First-principles data

We ran GGA-PBEsol on the Co_{Fe} defect (3-fold site) in B2Fe5Si (I4/mcm, no. 140) (1 out of 20) (remark: doubtful: it relaxed to a cell whose proportions differ from the given one's by over 8%) and found that its density of states within about 0.4 eV of the Fermi level is 0.922 states/eV per atom, its spin polarisation near the Fermi level is -39.63 %, its net spin moment of the cell is 29.57 μB and its largest spin moment on one atom is 1.858 μB.
We ran optB88-vdW on Ge4NiPt4Ru (Amm2, no. 38) and found that its density of states within about 0.4 eV of the Fermi level is 0.483 states/eV per atom.
When Ca2Zn3Ga4Si (C222) is calculated with r²SCAN, the density of states within about 0.4 eV of the Fermi level is 0.231 states/eV per atom.
When the Bi_{Hf} defect (site 3 of 3) in Hf5N6Ti (P-6m2, no. 187) (1 out of 20) is calculated with HSE, the density of states within about 0.4 eV of the Fermi level is 0.196 states/eV per atom.
When Al3La2Pt4Sc (P-4m2, no. 115) is calculated with HSEsol, the density of states within about 0.4 eV of the Fermi level is 0.552 states/eV per atom.
We ran HSEsol on a neutral Pt vacancy in CaPtP (P-3m1) (54-atom cell) (remark: doubtful) and found that its density of states within about 0.4 eV of the Fermi level is 0.433 states/eV per atom.
When NbW3Mo2 (Imma) is calculated with HSE, the density of states within about 0.4 eV of the Fermi level is 0.346 states/eV per atom.
We ran HISS on Ag2Au7In2 (C2/m, no. 12) and found that its density of states within about 0.4 eV of the Fermi level is 0.259 states/eV per atom.
We ran GGA-PBEsol on CrRh4Ga3 (R-3m) and found that its density of states within about 0.4 eV of the Fermi level is 0.551 states/eV per atom, its spin polarisation near the Fermi level is 56.76 % and its largest spin moment on one atom is 2.777 μB.
We ran r²SCAN on the neutral H_{i} defect in Al2AuTi3 (P4/mmm, no. 123) (calculated in a cell of 24 atoms) and found that its density of states within about 0.4 eV of the Fermi level is 0.790 states/eV per atom.
We ran BEEF-vdW on the neutral Hf_{Y} defect in Hf2N3Y (Immm, no. 71) (calculated in a cell of 30 atoms) and found that its density of states within about 0.4 eV of the Fermi level is 0.278 states/eV per atom.
When the neutral V_{O} defect in O6Sr2TaTi (Fm-3m, no. 225) (calculated in a cell of 30 atoms) is calculated with r²SCAN, the density of states within about 0.4 eV of the Fermi level is 0.282 states/eV per atom.